Formula	Space group	Theory	Shear modulus [GPa]	Young's modulus [GPa]
thallium gold sulfide Tl3Au5S4	R-3m	DFT (r2SCAN)	4	12
Mn2Fe3Pd3	P-4m2	DFT (r2SCAN)	45	124
Zr3Hf6MgLi2N12	P-3m1	DFT (r2SCAN)	186	447
titanium monosulphide	I41md	DFT (r2SCAN)	109	264
manganese platinum oxide MnPtO4	P21212	r2SCAN+U	117	299
calcium tin telluride CaSnTe2	P4/nmm	r2SCAN+rVV10	27	68
Rb6K6WO6	R-3	DFT (r2SCAN)	2	6
CsAgSiTe3	P213	DFT (r2SCAN)	4	12
titanium tantalum molybdenum arsenide TiTa4MoAs6	P-6m2	DFT (r2SCAN)	109	270
LaYO2(O2)	Cm	DFT (r2SCAN)	57	152
NiW2O6	P42/mnm	r2SCAN+U	101	263
nickel palladium silicide NiPd3Si4	P21/m	DFT (r2SCAN)	70	184